Computed values

With r²SCAN, we obtain for Nb₃Mo₃RuRh intermetallic (space group Pmm2) a density ρ of 9.945 g/cm³, a mean distance to the closest neighbouring atom of 2.591 angstrom, an a-axis lattice constant of 5.040 angstrom, a lattice constant b of 5.058 angstrom, a lattice constant c of 5.047 angstrom and an average distance from the Rh site to its 12 nearest neighbors of 2.824 angstrom.

Calculations on In6P2AsSb3 (space group P3m1) with r²SCAN yield a density ρ of 5.347 g/cm³, a mean distance to the closest neighbouring atom of 2.668 angstrom, an a-axis lattice constant of 4.419 angstrom, a lattice constant c of 21.87 angstrom and an average distance from the In site to its 4 nearest neighbors of 2.719 angstrom.

Calculations on TaNiCu₂ intermetallic (space group P4mm) with r²SCAN yield a density ρ of 11.90 g/cm³, a mean distance to the closest neighbouring atom of 2.498 angstrom, an a-axis lattice constant of 2.784 angstrom, a lattice constant c of 6.603 angstrom and an average distance from the Ta site to its 12 nearest neighbors of 2.723 angstrom.

Calculations on TaSi₂ (tantalum disilicide) (space group Cmcm) with r²SCAN yield a density ρ of 8.796 g/cm³, a mean distance to the closest neighbouring atom of 2.513 angstrom, an a-axis lattice constant of 3.537 angstrom, a lattice constant b of 14.24 angstrom, a lattice constant c of 3.556 angstrom and an average distance from the Ta site to its 10 nearest neighbors of 2.707 angstrom. Experiment gives TaSi2 (P6222) a density of 9.14 g/cm³ (given as specific gravity).

Calculations on Ga₄Cd intermetallic (space group C2/m) with PBEsol yield a density ρ of 6.617 g/cm³, a mean distance to the closest neighbouring atom of 2.648 angstrom, an a-axis lattice constant of 8.124 angstrom, a lattice constant b of 4.162 angstrom, a lattice constant c of 6.008 angstrom and a conventional unit-cell parameter β of 104.8 degrees.

Calculations on the indium tin sulfide In₂SnS₅ (space group P1) with HSE06 yield a density ρ of 3.438 g/cm³, a mean distance to the closest neighbouring atom of 2.393 angstrom, an a-axis lattice constant of 6.391 angstrom, a lattice constant b of 6.542 angstrom, a lattice constant c of 6.862 angstrom and a mean first-shell distance ⟨R⟩ for the S site of 2.467 angstrom.

With r²SCAN, we obtain for the magnesium copper tin telluride MgCu₂SnTe₄ (space group I4̄) a density ρ of 5.409 g/cm³, a mean distance to the closest neighbouring atom of 2.635 angstrom, an a-axis lattice constant of 6.210 angstrom, a lattice constant c of 12.43 angstrom and an average distance from the Cu site to its 4 nearest neighbors of 2.587 angstrom.

With r²SCAN, we obtain for NiAl4 (space group R-3m) a density ρ of 3.824 g/cm³, a mean distance to the closest neighbouring atom of 2.589 angstrom, an a-axis lattice constant of 2.788 angstrom, a lattice constant c of 32.25 angstrom and an average distance from the Ni site to its 12 nearest neighbors of 2.622 angstrom.

With HSE06, we obtain for CdIn₂Se₄ (cadmium indium selenide) (space group I4/m) a density ρ of 5.174 g/cm³, a mean distance to the closest neighbouring atom of 2.635 angstrom, an a-axis lattice constant of 7.810 angstrom, a lattice constant c of 6.924 angstrom and an average distance from the Se site to its 3 nearest neighbors of 2.661 angstrom. As measured, CdIn2Se4 (P-42m) has a density of 5.54 g/cm³ (direct experimental density, not x-ray).

Calculations on VB2 (space group R-3m) with r²SCAN yield a density ρ of 4.551 g/cm³, a mean distance to the closest neighbouring atom of 1.911 angstrom, an a-axis lattice constant of 2.869 angstrom, a lattice constant c of 11.14 angstrom and an average distance from the V site to its 8 nearest neighbors of 2.238 angstrom. Experimentally, VB2 (hexagonal, P6/mmm) has a density of 5.06 g/cm³.

Calculations on the cadmium silver chloride CdAgCl₃ (space group P3̄1m) with r²SCAN yield a density ρ of 4.355 g/cm³, a mean distance to the closest neighbouring atom of 2.532 angstrom, an a-axis lattice constant of 6.875 angstrom, a lattice constant c of 6.086 angstrom and an average distance from the Cd site to its 6 nearest neighbors of 2.646 angstrom.

With r²SCAN, we obtain for Cd5HgS5Se (space group P3m1) a density ρ of 5.320 g/cm³, a mean distance to the closest neighbouring atom of 2.560 angstrom, an a-axis lattice constant of 4.197 angstrom, a lattice constant c of 20.50 angstrom and an average distance from the Hg site to its 4 nearest neighbors of 2.619 angstrom.